Simulation summary

tetragonal CaO4W by DFT-PBEsol => minimum optical phonon frequency ω_min at the Γ point (imaginary modes negative) 76.66 cm-1, ⟨ε_∞⟩ 3.929, n_∞ (orientational average) 1.982, double refraction (n_e − n_o) 0.021; vs lab value: electronic permittivity = 3.75 (scheelite, along c), refractive index = 1.92 (scheelite, at 589 nm, mean index), size of the birefringence = 0.017 (scheelite, single crystal, natural gem mineral)
MnP-type PdSi, -2.4% uniaxial deformation along [001] by LAK => calculated energy band gap 0.0 eV; vs lab value: unstrained PdSi (B31, Pnma): band gap = 0 eV (a metal, no gap)
N3WZr2 [Immm, #71] by MACE-MPA-0 (machine-learned potential) => formation enthalpy -1.2 eV/atom
HfInPd [Cmcm, #63] by HISS => electronic density of states near the Fermi level (within about 0.2 eV) 0.431 states/eV per atom
Ag2CuS4Si [I-4, #82] by DFT-PBEsol => bulk resistivity at room temperature 134 μΩ cm
BGa2InN4 [R3m, #160] by DFT-PBEsol => formation enthalpy -0.2 eV/atom
O2Si [C2, #5], -2.4% biaxial strain parallel to (010), zero out-of-plane strain by DFT (r2SCAN) => energy relative to the unstrained structure 4.383 meV/atom, average in-plane stress (σ_xx + σ_yy)/2 (tensile > 0) -1.953 GPa
HfRu2Zr [P4/mmm, #123], keeping the ZrTaRu2 lattice by optB86b-vdW => electronic density of states near the Fermi level (within about 0.2 eV) 0.358 states/eV per atom, Fermi-surface average of v_F 5.048 10⁵ m/s